formula & symmetry & case & functional & electron work function [eV] \\
\hline
ZrCuSiAs & No. 129 & (1 0 0) face, 5.5 Å film & GGA-PBE & 4.56 \\
ordered Si₁.₅Ge₀.₅C & No. 119 & (1 0 0) face, 6.6 Å film & PBE+D3(BJ) & 4.59 \\
SrSnP & No. 129 & (1 0 0) face, 8.6 Å film & r²SCAN & 3.29 \\
CuIn₄ & No. 68 & (1 1 0) face, 10.9 Å film & GGA-PBEsol & 4.17 \\
MnVO₄ & No. 65 & (1 0 0) face, 9.4 Å film & GGA-PBEsol & 6.35 \\
W₃SiGe₅ & No. 42 & (0 1 0) face, 21.2 Å film & GGA-PBE & 4.35 \\
TiPdSi2 & P21/m & (010) surface, 5.3 Å film & GGA-PBEsol & 4.53 \\
Zr₃Ga₂ & No. 127 & (1 0 0) face, 7.3 Å film & r²SCAN & 3.78 \\
RuCoSi₂ & No. 123 & (1 1 0) face, 6.2 Å film & GGA-PBE & 4.87 \\
ordered Zr₀.₄Ti₀.₆N & No. 12 & (0 0 1) face, 4.9 Å film & GGA-PBE & 2.18 \\
ordered Ta₀.₅Nb₁.₅VC₃ & No. 12 & (1 0 0) face, 4.6 Å film & r²SCAN & 4.18 \\
FeNiB & - & film with its surfaces parallel to the (010) planes, about 8 Å thick ({100} on the underlying tetragonal axes) & GGA-PBE & 3.95 \\